Q: What does HSE06 on r2SCAN geometries give for a Zn atom (bonded to 4 O; 2.57 Å from the defect) at interstitial H (charge -1; as a hydroxyl; nearest metals Ga at 2.4 Å, In at 2.5 Å, Zn at 2.6 Å, In at 2.6 Å and Ga at 3.5 Å) in melt-quenched amorphous InGaZnO₄ (quench rate 3 K/ps) (remark: such values missed their lab check; a learned potential made the glass; metals trap two of the electrons, and in HSE06 such forms are almost never as stable as charge +1; includes a lasting rearrangement of the glass)?
A: The ⁶⁷Zn quadrupolar coupling constant C_Q is 23.8 MHz.